First-principles data

Compound	Space group	Case	Method	Remark	Result
cubic boron nitride	-	Sb_B, defect charge +1, spin moment 1 μ_B, 1×10²⁰ defects per cm³, phonon-electron scattering not included	HSE06 (partly with r2SCAN force constants) + T-matrix and Boltzmann transport	the same calculation in r2SCAN missed its lab check on dopants that give free carriers; the defect's scattering is probably a little low; leaves out scattering by the defect's spin or reorientation; from a small supercell, whose images affect the defect strongly	relative decrease in lattice thermal conductivity κ_L at 300 K 69 %; defect contribution to the thermal resistivity at 300 K 2.4 m K/kW
cubic aluminum arsenide	-	B_As, q = -2, n_def = 1 × 10²⁰ cm⁻³, no scattering by free carriers	PBEsol (partly with r2SCAN force constants) + T-matrix and Boltzmann transport	the same calculation in r2SCAN missed its lab check on dopants that give free carriers; the defect's scattering is probably a little low	mean phonon scattering rate at 0.5 THz due solely to defect-induced IFC changes 0.0061 ns⁻¹; mean phonon scattering rate at 1 THz due solely to defect-induced IFC changes 0.13 ns⁻¹; mean phonon scattering rate at 1.5 THz due solely to defect-induced IFC changes 0.62 ns⁻¹; mean phonon scattering rate at 2 THz due solely to defect-induced IFC changes 3.1 ns⁻¹; mean phonon scattering rate at 3 THz due solely to defect-induced IFC changes 39 ns⁻¹; mean phonon scattering rate at 4 THz due solely to defect-induced IFC changes 33 ns⁻¹
the gas-phase dissociative electron attachment e⁻ + ClF2 → ClF⁻ + F	-	-	B2GP-PLYP-D3(BJ)//ωB97X-D3(BJ)	not checked against measurements	0 K thermochemical threshold energy -1.72 eV
Ge	Fd-3m	Ga on Ge's site at the extrinsic stacking fault on (111), charge -1, relative to its site in the bulk	PBEsol on rescaled r2SCAN geometries (VASP)	not checked against measurements	E_site at d = 1.2 Å from the fault center (cubic layer) 0.019 eV; site energy at 2.0 Å from the fault center (hexagonal stacking) 0.020 eV; site energy at 4.5 Å from the fault center (hexagonal stacking) 0.015 eV
sapphire (aluminum oxide)	-	As_Al, with 1 × 10²⁰ cm⁻³ of charge-neutral defects	r2SCAN + T-matrix and Boltzmann transport	this method missed its lab check	mean phonon scattering rate at 2 THz due solely to defect-induced IFC changes 0.45 ns⁻¹; mean phonon scattering rate at 3 THz due solely to defect-induced IFC changes 2.5 ns⁻¹; mean phonon scattering rate at 4 THz due solely to defect-induced IFC changes 8.7 ns⁻¹; mean phonon scattering rate at 6 THz due solely to defect-induced IFC changes 84 ns⁻¹; mean phonon scattering rate at 8 THz due solely to defect-induced IFC changes 160 ns⁻¹; mean phonon scattering rate at 12 THz due solely to defect-induced IFC changes 120 ns⁻¹
o-hafnia	Pca21, #29	Fe_i, in the lowest-energy configuration along its migration path	r2SCAN	a rival form or path lies close; not checked against measurements	charge-state +3 relaxation volume, Fermi level pinned to the valence band edge 16.2 Å^3; relaxation volume of the defect with charge +3, electron chemical potential at the CBM 21.6 Å^3
amorphous gallium zinc oxide with an atomic Ga:Zn ratio of 1:5	-	Zn atom (neighbours O at 1.88, 1.91 and 1.96 Å; nearest metal Zn at 2.99 Å; 2.03 Å from the defect) at an O vacancy (charge +1; the missing O was bonded to 1 Ga and 2 Zn; nearest metals Ga at 1.7 Å, Zn at 1.9 Å, Zn at 2.0 Å, Ga at 3.1 Å and Zn at 3.2 Å)	HSE06 on r2SCAN geometries	a learned potential made the glass; this form is never the stable one in HSE06	atomic s spin population ρ_s in the PAW sphere 0.004 electrons; p-projected spin density integrated over the atomic PAW sphere 0.016 electrons; n_d↑ − n_d↓ in the atom's PAW sphere 0.012 electrons
gaseous guan⁺	-	rearranged, cation of: the neutral radical of the N,N'-diisopropyl-2-dimethylamidoguanidinato ligand	ωB97M-V//ωB97X-D3(BJ)	-	multiplicity of the electronic ground state 1
gas-phase dissociative ionization e⁻ + n-C6H14 → CH3CH2CHCH2CH2CH3 + H⁺ + 2 e⁻	-	parent molecule: hexane	CCSD(T)//ωB97X-D3(BJ)	-	0 K thermochemical threshold energy 17.80 eV
S substituting for Al at the metastable Σ5 (310)[001] symmetric tilt grain boundary in θ-CuAl2	-	1 solute atom per 0.91 nm²	RPBE	not checked against measurements	solute-induced change in the work of separation per solute atom in the Rice-Wang model, solute staying where cleavage leaves it (negative = embrittling) -0.06 eV
polar dissociation of an isolated ScI2(OH) molecule to ScI2⁺ and OH⁻ by electron impact	-	-	r2SCAN-D4//ωB97X-D3(BJ)	not checked against measurements	0 K thermochemical threshold energy 10.64 eV
cubic C (carbon)	Fd-3m, #227	F_C, charge -2, spin 1/2, about Cs symmetry, nucleus: C with 4 C at 1.53 to 1.55 Å, 2.33 Å from the atom with the most spin, mean of 2 alike	HSE06	-	¹³C hyperfine tensor eigenvalue with the smallest absolute value 29.0 MHz; middle principal component of the carbon-13 HFC tensor (ordered by magnitude) 29.4 MHz; largest-magnitude principal value of the ¹³C hyperfine tensor 38.8 MHz; part of the ¹³C hyperfine constant a_iso due to core-electron spin polarization -2.43 MHz
dissociation of adsorbed C2H5 into adsorbed C2H4 and H on Rh(111)	-	-	RPBE//rev-vdW-DF2	-	forward barrier E_a,fwd, referenced to the adsorbed reactant 0.51 eV
4H-SiC (P63mc) with Sb on 2.08% of the C sites (1.0×10²¹ cm⁻³)	-	periodic array of neutral dopants, site beside 4 Si (hexagonal), at the undoped r2SCAN lattice, site symmetry 3m, no spin-orbit coupling	LAK on r2SCAN geometries	the same calculation in HSE06 missed its lab check; another form is close in energy, and other methods may prefer it	m*_opt (undoped host, rigid bands, same electron concentration) 0.443 m_e; bare plasma energy for the same number of electrons in the rigid bands of the undoped host 1.77 eV
bare W(110)	-	reaction Hf(OtBu)4 → C16H35HfO4* + H* (by C-H scission; Hf(OtBu)4 = tetrakis(tert-butoxo)hafnium) at a full inhibitor layer of acetylacetone (enol) (bound by Hacac → C5H7O2* + ½ H2; 2.7 per nm²), less one molecule per cell,, 1.48 nm² cell, gas at 10 Pa	transition-state theory on rev-vdW-DF2//r2SCAN+rVV10	not checked against measurements; with estimated vibrations	log10 of the reverse rate constant in s⁻¹ at 250 °C 7.3; log10 of the reaction probability at 250 °C -7.5
clean Mo(110)	-	Cl atom (in Cl3W; bonded to W, and to 3 Mo of the surface) of the adsorbed product of the step WCl4* → WCl3* + Cl* (earlier: WCl5 dissociates at its bond to Cl), at a coverage of 0.89/nm²	r2SCAN ΔSCF on r2SCAN+rVV10 geometries	its lab check passed, but had no case like this; the product may have lower forms	binding energy of the Cl 2p3/2 photoemission line (zero at the Fermi level, calibrated using one measured line) 199.72 eV